Task: estimate the ωB97M-V//ωB97X-D3(BJ) result for the gas-phase dissociation CuCp(PMe3)⁺ → Cu(PMe3)⁺ + Cp (remark: not checked against measurements).
Answer: dissociation energy at 0 K 1.92 eV

Task: estimate the harmonic transition-state theory on RPBE//rev-vdW-DF2 result for the reaction Rh(Me-amd)(CO)2* → Rh(CH3NC(CH3)NCH2)(CO)2* + H* on Al/Rh-terminated RhAl(110) (Me-amd: N,N'-dimethylacetamidinate).
Answer: log10 k_fwd (s⁻¹) at 200 °C 7.3, log10 k_fwd (s⁻¹) at 300 °C 8.5, log10 k_fwd (s⁻¹) at 400 °C 9.4, common logarithm of the rate constant of the back reaction in s⁻¹ per site, at 300 °C and unit coverages 7.6 and log10 of the reactive uptake coefficient per gas-surface collision at T = 300 °C -3.2